Simulation summary

[derived from HSE06 and from an estimate of the branch point (r2SCAN)] trigonal barium zinc oxide (BaZnO₂) (space group P3₁21): shifted branch point energy E_BP measured from the valence band edge = 2.739 eV